r²SCAN gives MgRhAg (P3m1, No. 156) a ρλ along the worst axis of 16.1 ×10⁻¹⁶ Ω m².
r²SCAN gives Ni6GaAs (P4/mmm, No. 123) a ρλ along the worst axis of 26.1 ×10⁻¹⁶ Ω m² and a degree of spin polarization of the current of 8 %.